Calculated properties

PBE gives Zn3CdTe4 (P-43m) a ΔH_f of -0.45 eV per atom.

PBEsol predicts that a neutral zinc vacancy (V_Zn) in MgO2Zn (P4/mmm, #123) (32-atom simulation cell) (remark: doubtful: the moment doesn't fit the electron count, so bands are partly filled on this k-mesh) has a cell spin magnetic moment of 0.516 Bohr magnetons and a largest single-site spin moment (m_max) of 0.056 Bohr magnetons.

PBEsol predicts that MnNbC2 (P63/mmc) has an incompressibility of 326 GPa.

LAK predicts that a free-standing 2D crystal of Bi2Te3 has a valence band maximum below the vacuum level of 5.57 eV.

LDA gives the (001) facet of HfO4Zr (P21/c, #14) (5.3 Å thick) a calculated E_g (direct) of 3.501 eV.

WC gives the (110) facet of C2TaV (P4/mmm, #123) (6.5 Å thick) a density of states within about 0.2 eV of the Fermi energy of 0.635 states/eV per atom.

LDA gives a free-standing 2D crystal of As4S3Se3 (remark: doubtful) a CBM depth below vacuum of 4.70 eV.

PBE gives N6NbTa3V2 (P3, #143) a calculated density of 10.41 g/cc, a mean NN distance of 2.035 Å, a unit-cell parameter a of 5.146 Å, a length of lattice vector c of 5.714 Å, a mean separation ⟨d⟩ between niobium and its 3 closest neighbors of 2.146 Å and a mean separation ⟨d⟩ between vanadium and its 3 closest neighbors of 2.031 Å.

Measurements on unstrained CaF2 (Fm-3m) find a band gap of 12.1 eV (bulk). HSE06 predicts that CaF2 (I4/mmm, #139) (biaxially strained by -2% in the (001) plane) has a calculated width of the largest electronic gap close to E_F of 9.570 eV and a calculated HOMO-LUMO gap of 9.570 eV.

Experimentally, CsI (Pm-3m) has an ionisation energy of 6.4 eV (photoemission threshold). HSE06 gives the (110) facet of CsCl-type CsI (Pm-3m, #221) (9.6 Å thick) a valence band maximum below the vacuum level of 5.57 eV.

In the lab, CoFe (CuZn type, Pm-3m) shows an ordered moment of 3 μB (for Fe, ordered state). LDA gives CoFe (R-3m) a largest single-site spin moment (m_max) of 2.895 Bohr magnetons.

PBE gives a neutral oxygen vacancy (V_O) (next to 1 Al) in AlBi2O6Sc (R3, #146) (30-atom supercell, elemental reference states) a formation enthalpy of 4.33 eV.

LDA gives the (010) facet of GeN4Si2 (P21/m, #11) (7.5 Å thick) a CBM depth below vacuum of 5.17 eV.

PET-OMat-S (machine-learned potential) predicts that Ti2CN (Pmmn) has an atomic volume of 9.9 Å³/atom.

PET-OMat-S (machine-learned potential) predicts that the (10-10) facet of Co2Pd (P63/mmc, #194) (10.9 Å thick) has an E_surf of 1.91 J/m2.

LDA predicts that a neutral Ni vacancy in CoNi3Si8 (Pm-3m) (24-atom cell, from the pure elements) has a formation enthalpy of 2.65 eV.